We ran r²SCAN+U shifted to the HSE06 gap on CeYAl2O6 (Imm2, no. 44) and found that its refractive index n (λ → ∞) is 1.94, its high-frequency dielectric constant ε_∞ is 3.76, its RI at 589 nm is 1.96, its long-wavelength Δn is 0.036, its Δn at 589 nm is 0.037 and its V-number is 54.
When Na2MgPuCl8 (P2/m, no. 10) is calculated with r²SCAN+rVV10, the net magnetic moment μ is 0.33 μB/atom.
When YTaGe (P4/nmm, no. 129) is calculated with r2SCAN meta-GGA, the magnitude of the Y spin magnetic moment with spin-orbit coupling is 0.22 μB and the total m_s (with SOC) is 0.65 μB per formula unit.
We ran r²SCAN+rVV10 on CaLaPTe (R3m, no. 160) and found that its in-plane (ab) hole effective mass is 0.55 m_e and its effective hole mass along the crystallographic c axis is 0.66 m_e.
We ran r²SCAN+rVV10 on CsUV3O11 (P2_1/c, no. 14) and found that its cesium 5p occupation number per atom is 5.9, its centroid of the occupied Cs 5p PDOS (E_VBM = 0) is -5.96 eV, its uranium 6d occupation number per atom is 1.6, its centroid of the occupied U 6d PDOS (E_VBM = 0) is -3.12 eV, its uranium 5f occupation number per atom is 2.6 and its centroid of the occupied U 5f PDOS (E_VBM = 0) is -1.54 eV.
We ran r2SCAN meta-GGA on Mg2Rh5Si2As (P4/mbm, no. 127) and found that its perceptual lightness L* is 79, its CIELAB red-green coordinate a* is -2, its CIELAB b* is 3 and its metric chroma C*_ab is 3.
When Pd7GaP2 (I4/mmm, no. 139) is calculated with r2SCAN meta-GGA, the minimum palladium–phosphorus bond distance d_min is 2.37 Å and the minimum palladium–gallium bond distance d_min is 2.78 Å.
When HfPdCuZn (F-43m, no. 216) is calculated with r2SCAN meta-GGA, the average Bader volume per Hf atom is 13.2 Å^3, the average Bader volume per Pd atom is 19.6 Å^3, the average Bader volume per Cu atom is 15.0 Å^3 and the average Bader volume per Zn atom is 13.5 Å^3.
We ran r2SCAN meta-GGA on Y6PdSe2S3 (C2/m, no. 12) and found that its perceptual lightness L* is 72, its CIELAB red-green coordinate a* is 5, its CIELAB b* is 26 and its metric chroma C*_ab is 26.
We ran r2SCAN meta-GGA on MgAu5In2 (I4/mmm, no. 139) and found that its reflectivity at 450 nm is 76 %, its reflectivity at 550 nm is 81 %, its reflectivity at 633 nm is 79 % and its reflectivity at 650 nm is 79 %.
We ran r²SCAN shifted to the HSE06 gap on KEuAsO4 (P2_1/m, no. 11) and found that its refractive index n (λ → ∞) is 1.74, its high-frequency dielectric constant ε_∞ is 3.01, its RI at 589 nm is 1.91, its long-wavelength Δn is 0.065, its Δn at 589 nm is 0.120 and its direct absorption onset at α = 1 μm⁻¹ is 2.18 eV.
We ran r2SCAN meta-GGA on ZrCu7In5 (Imm2, no. 44) and found that its unscreened plasma energy of the conduction electrons is 4.42 eV, its smallest eigenvalue of the unscreened plasma frequency tensor is 4.00 eV, its position of the lowest plasmon resonance is 12.70 eV, its localized surface plasmon resonance quality factor −ε_1/ε_2 at 633 nm is 0.17, its α_s (opaque sample) is 36 % and its luminous transmittance T_lum for a 10 nm thin film is 23 %.